Measurements on GaP0.75As0.25 (alloy, F-43m) find a band gap of 2.12 eV (300 K, indirect, single-crystal epitaxial film, optical measurement). HSEsol gives orthorhombic Ga₄AsP₃ [Amm2] a calculated bandgap energy of 1.88 eV.
PBE gives hexagonal RuLiN [P6₃mc] (+0.8% biaxial strain in the (0001) plane) a calculated bandgap energy of 0.31 eV.